Computed values

1. zinc-blende gallium phosphide in F$\bar{4}$3m, gallium–phosphorus divacancy, charge +1, spin 1/2, about Cs symmetry, nucleus: Ga with 4 P at 2.31 to 2.41 Å, 4.48 Å from the atom with the most spin, mean of 2 alike: DD-PBE0 on HSE06 geometries site spin magnetisation (Voronoi-cell integration) -0.001 electrons
2. a-SiO$_{2}$ (4.1 OH/nm²), reaction O-H* + HfCl4 → O-HfCl3* + HCl at a full inhibitor layer of butanoic acid (bound by nPrCOOH + OH* → C4H7O2* + H2O; 3.4 per nm²), less one molecule per cell,, cell footprint 1.45 nm²: HSE06-D3(BJ)//r2SCAN+rVV10 (remark: not checked against measurements; an unconfirmed saddle; one patch of a glass that a learned potential made; the slab has a lower form) transition-state energy relative to the separated reactants -1.16 eV, activation energy E$_{a}$ referenced to the adsorbed state 0.58 eV, increase in TS energy caused by the inhibitor, relative to the uninhibited surface, each at its best site -0.43 eV
3. the reaction CH3N(CH2)CH3* + O* → CH3N(CH)CH3* + OH* on Ru(0001): harmonic transition-state theory on optB88-vdW//rev-vdW-DF2 (remark: the same calculation in rev-vdW-DF2 missed its lab check on barriers) log₁₀(k$_{1}$/s⁻¹), forward step, per site with θ = 1 for each adsorbed reactant, T = 200 °C -1.7, log₁₀(k$_{1}$/s⁻¹), forward step, per site with θ = 1 for each adsorbed reactant, T = 300 °C 0.9, log₁₀(k$_{1}$/s⁻¹), forward step, per site with θ = 1 for each adsorbed reactant, T = 400 °C 2.8, log10 of the reverse rate constant in s⁻¹ at 300 °C, per site at unit coverages 4.5
4. bare monoclinic HfO2(-111), ordered monolayer of the phosphonic acid C11H25O3P (R-PO(OH)2 → RPO3H* + H*, R = undecyl, H* on a surface anion): BEEF-vdW on rev-vdW-DF2 geometries (remark: this kind of calculation missed its lab check; at one density or more, a proton has passed between the heads, so the equation gives their average form; at one density or more, protons moved, so the layer isn't quite the equation's product) surface density that minimises the energy per molecule, of the two values 2.29 and 4.58 2.29 molecules/nm²
5. gamma-ZrNiH$_{3}$, relaxed using the r2SCAN functional, a the shortest axis and b the longest: PBEsol + Boltzmann transport with a constant mean free path (remark: the same calculation in r2SCAN missed its lab check) Hall carrier density at 295 K from the absolute value of the average Hall coefficient 6.13 ×10²² cm⁻³, 295 K Hall mobility per nm of MFP 0.710 cm²/(V s)
6. indium gallium zinc oxide in R3m, Zr on the Ga site, ordered model, q = +1, n$_{def}$ = 1×10²⁰ cm⁻³, without phonon-carrier scattering: HSE06 (partly with r2SCAN force constants) + T-matrix and Boltzmann transport (remark: the same calculation in r2SCAN missed its lab check on dopants that give free carriers; the defect's scattering is probably a little low; the real, disordered material conducts heat much less well) κ$_{lat}$ perpendicular to c at 300 K 26.7 W/m·K, κ$_{ph}$(300 K) along c 19.0 W/m·K
7. a shorted capacitor of tetragonal (P4mm) KNbO3 (001) between Co-ended CoAl(001) electrodes, 17 cation planes thick, ending in KO, CsCl-type CoAl strained to fit the film, abrupt single-domain model: PBEsol with a finer k-mesh on r2SCAN+rVV10 geometries (remark: the same calculation in HSE06 missed its lab check; sensitive to spin; carriers spilled into the film in r2SCAN+rVV10, so barriers and fields reflect a pinned band edge, not the interface) n-type SBH (polarization away from the interface) 0.48 eV, electron barrier height for polarization directed toward the interface -0.09 eV, hole barrier height for polarization directed away from the interface 1.07 eV, p-type Schottky barrier with polarisation pointing towards the interface 1.63 eV
8. an isolated pair of neutral Be and Lu atoms, lowest electronic state found, relative to the separate atoms: scalar-relativistic PBE0 (remark: not checked against measurements) pair interaction energy at an interatomic distance of 1 Å 38.93 eV, pair interaction energy at an interatomic distance of 1.1 Å 25.26 eV, pair interaction energy at an interatomic distance of 1.2 Å 16.84 eV, pair interaction energy at an interatomic distance of 1.3 Å 11.62 eV, pair interaction energy at an interatomic distance of 1.4 Å 8.291 eV, pair interaction energy at an interatomic distance of 1.5 Å 6.077 eV